rev-vdW-DF2 predicts that atomic Ir adsorbed on Ir(211) precovered with 16.4 B per nm² (1.09 nm² cell) (remark: the surface itself rearranges; an adsorbed state may be short-lived) has a shortest bond from adsorbate Ir to surface B of 2.04 Å and a shortest bond from adsorbate Ir to surface Ir of 2.69 Å.